Calculated properties

Task: estimate the HSE06+D3 result for C6H6I2N2O in P-1 (remark: doubtful).
Answer: directionally averaged hole effective mass (harmonic mean) 4.124 m0

Q: What does PBEsol give for Ti2ZrSr3O9 in P-3m1 (remark: doubtful)?
A: The directionally averaged hole effective mass (harmonic mean) is 1.166 m0.

Q: What does N12 give for CH4N2Se in P2_12_12 (at a pressure of 3 GPa) (remark: doubtful)?
A: The directionally averaged hole effective mass (harmonic mean) is 1.006 m0.

Task: estimate the PBEsol result for Al2CaBaO5 in Cm (remark: doubtful).
Answer: directionally averaged hole effective mass (harmonic mean) 1.677 m0

Task: estimate the AM05 result for AlLuZnSe4 in I-4.
Answer: directionally averaged hole effective mass (harmonic mean) 1.406 m0

Task: estimate the rev-vdW-DF2 result for Ga4TeSe3 in P63mc.
Answer: directionally averaged hole effective mass (harmonic mean) 0.128 m0

Task: estimate the LDA result for C4H8N3O4As in P1 (at a pressure of 1 GPa) (remark: doubtful).
Answer: directionally averaged hole effective mass (harmonic mean) 4.004 m0

Q: What does TASK give for Ag2BaSiS3Se in Cmm2?
A: The directionally averaged hole effective mass (harmonic mean) is 0.548 m0.